r2SCAN+U gives K₂SrU₂O₇ (I4/mmm) an abs(m_spin) on U (SOC) of 0.79 μB. r²SCAN gives YB3O6 (Pca21) an energy spacing of the two uppermost valence bands of 0.00 eV. r²SCAN gives YSn (Pnma) an E_form of -0.84 eV per atom. r2SCAN+rVV10 predicts that C₁₈H₃₂Cl₂CoN₁₂O₄ (P1̄) has a Co atomic magnetic moment μ(Co) of 2.59 μB.